Compound; Space group; System; Theory; Result
HfW2N3; P-3m1; on the lattice of HfNb2N3; DFT-LDA; electronic DOS in a window of about ±0.2 eV centered on the Fermi energy 0.460 states/eV per atom
ZnCd2S3; Imm2, orthorhombic; pressurized to 1.5 GPa; HSE06@PBE; computed energy gap 2.24 eV
AuPd; R-3m, rhombohedral; +3.6% (10-10) biaxial strain, out-of-plane dimension fixed; revPBE; average band velocity magnitude at EF 5.029 10⁵ m/s
GeSi2N4; P21/m, monoclinic; +0.8% [001] uniaxial strain; DFT (PBE); "lattice parameter a 7.784 Å; cell parameter along the b axis 2.980 Å; c-axis lattice parameter 7.882 Å; mass per unit volume 3.875 g/cm³; average nearest-neighbor distance 1.759 Å; d_min(Si–first shell) 1.741 Å"